SevenNet-l3i5 (machine-learned potential) gives Ni2AgCuSn4 (P2/m) a mean atomic volume of 19.4 Å³ per atom.